We ran r2SCAN on r2SCAN+rVV10 geometries on one Kr atom in porous OSG (SiCOH) with CH3/Si = 2/3 (Si27C18O45H54 cell) (diffusion bottleneck in a single cell, its center 2.49 Å from the closest atom of the guest-free glass, closest contact d(Kr–H) = 2.95 Å) (remark: not checked against measurements; the glass is a bond-switching model) and found that its barrier to permeation (highest point of the easiest path through the glass, relative to the free gas) is 0.05 eV and its barrier to diffusion (highest point of the easiest path through the glass, relative to the lowest site) is 0.10 eV. When one CH4 molecule in SiO2 in non-crystalline form (at the bottleneck of one simulation cell, within a ring of 9 Si and 9 O, centered 2.59 Å from the nearest atom of the unperturbed glass, shortest contact H···O 2.31 Å) is calculated with r2SCAN on r2SCAN+rVV10 geometries (remark: not checked against measurements; a learned potential made the glass), the barrier to permeation (highest point of the easiest path through the glass, relative to the free gas) is 0.46 eV and the barrier to diffusion (highest point of the easiest path through the glass, relative to the lowest site) is 0.55 eV.